clean Ge(100)-p(2×2) with buckled dimers, reaction SiH2Cl2 → SiH2Cl* + Cl*, 1.28 nm² cell by r2SCAN+rVV10 -> length of the new Si-Ge bond in the product 2.37 Å, length of the new Cl-Ge bond in the product 2.22 Å
(2×1)-reconstructed Si0.5Ge0.5(100) with each dimer atom capped by one H, reaction SiH4 → SiH3* + H* (opening one of the surface's Si-Ge bonds), 1.22 nm² cell by r2SCAN+rVV10 (remark: one random arrangement of the alloy) -> length of the new Si-Ge bond in the product 2.38 Å, length of the new H-Si bond in the product 1.49 Å